Computed values

clean α-Al$_{2}$O$_{3}$(0001) slab, Cl atom (bonded to W; Cl-W 2.27 Å) of intact adsorbed WOCl4, θ = 0.73 nm⁻² by r2SCAN ΔSCF on r2SCAN+rVV10 geometries (remark: not checked against measurements; partly dissociated, with a bond stretched by over 18%; at best metastable, as a reacted form is lower; a bond of the surface opens) => initial-state component of the Cl 2p3/2 binding energy shift with respect to Cl bound to W in gaseous WOCl$_{4}$ -0.15 eV